First-principles data

Task: estimate the r²SCAN result for Li3MnFe4O8 (P1).
Answer: crystal binding energy relative to isolated atoms 4.89 eV per atom and total DOS at the Fermi energy 0.15 per eV per atom

Task: estimate the GGA-PBE result for RuSi<sub>2</sub>BP<sub>5</sub> (P1).
Answer: crystal binding energy relative to isolated atoms 4.76 eV per atom

Q: What does r²SCAN give for tungsten manganese boride (W<sub>2</sub>Mn<sub>3</sub>B<sub>5</sub>) (Cmcm)?
A: The crystal binding energy relative to isolated atoms is 6.08 eV per atom and the total DOS at the Fermi energy is 0.236 per eV per atom.

Task: estimate the r2SCAN+rVV10 result for AuTeBr<sub>7</sub> (P-1).
Answer: crystal binding energy relative to isolated atoms 2.14 eV per atom

Q: What does r²SCAN give for ZnAlPSe (Pmc2<sub>1</sub>)?
A: The crystal binding energy relative to isolated atoms is 3.49 eV per atom.

Q: What does r²SCAN give for the Ti-Nb-In compound TiNbIn<sub>2</sub> (P4/mmm)?
A: The crystal binding energy relative to isolated atoms is 4.13 eV per atom.

Q: What does r²SCAN give for manganese indium gallium oxide (MnIn<sub>2</sub>GaO<sub>6</sub>) (P-6m2)?
A: The crystal binding energy relative to isolated atoms is 4.74 eV per atom and the total DOS at the Fermi energy is 0.026 per eV per atom.

Task: estimate the r²SCAN result for cobalt iron fluoride (CoFeF<sub>6</sub>) (R-3).
Answer: crystal binding energy relative to isolated atoms 4.20 eV per atom

Task: estimate the r²SCAN result for vanadium palladium hydride (V<sub>2</sub>PdH<sub>2</sub>) (I4/mmm).
Answer: crystal binding energy relative to isolated atoms 3.87 eV per atom

Task: estimate the r²SCAN result for ε-NbN.
Answer: crystal binding energy relative to isolated atoms 6.81 eV per atom and total DOS at the Fermi energy 0.285 per eV per atom
In experiments on NbN (NaCl type, Fm-3m), the cohesive energy is 7.405 eV per atom.

Q: What does r2SCAN+rVV10 give for cesium nickel selenide (Cs<sub>2</sub>NiSe<sub>4</sub>) (C2/m)?
A: The crystal binding energy relative to isolated atoms is 3.23 eV per atom.

Task: estimate the r²SCAN result for orthorhombic WBr2Cl2 (Cmmm).
Answer: crystal binding energy relative to isolated atoms 3.39 eV per atom

Task: estimate the r²SCAN result for magnesium ruthenium boride (MgRu<sub>3</sub>B<sub>2</sub>) (P6/mmm).
Answer: crystal binding energy relative to isolated atoms 5.65 eV per atom